- Fe₂Pt₃ (space group Fdd2): MS-PBEl magnetization M 1.48 Bohr magnetons per atom
- Pb₄Sn₂S₃Te₃ (space group P3m1), Ga_{Sn} center (next to 3 S and 3 Te), 1 out of 6: AM05 (remark: doubtful: it includes the strain energy of another functional's geometry) substitution energy E_sub 0.59 eV
- Rb₂AuBi (space group Cmcm), Pt_{Au} center, 1 out of 8: DFT (PBEsol) (remark: doubtful: the moment doesn't fit the electron count, so bands are partly filled on this k-mesh) net spin magnetization integrated over the cell 0.759 μ_B, maximum site-projected spin moment 0.178 μ_B
- Hf₃Zr₂C₂N₃ (space group R3m): SevenNet-0 (machine-learned potential) shear modulus (VRH average) 117.3 GPa, Young's modulus (Voigt–Reuss–Hill average) 304.7 GPa, elastic modulus C11 403.5 GPa, elastic modulus C12 168.1 GPa, elastic modulus C13 182.5 GPa, elastic modulus C33 391.0 GPa
- In₂GaAlPAs₃ (space group Fmm2): DFT (PBEsol) V/N 24.6 Å³/atom
- Ti₄IrRh (space group P4/mmm), (101) facet, slab thickness = 11.6 Å: r2SCAN+SOC (remark: doubtful: it includes the strain energy of another functional's geometry) surface energy γ 2.52 J/m2
- CrTi₃C₃N (space group Cm), v_{N}× center, 32-atom host supercell, chemical potentials taken from the elemental phases: WC (remark: doubtful: it includes the strain energy of another functional's geometry) E_form 2.01 eV
- Te₂As₂S (space group P1̄): r2SCAN+D3(BJ)-ATM V/N 28.6 Å³/atom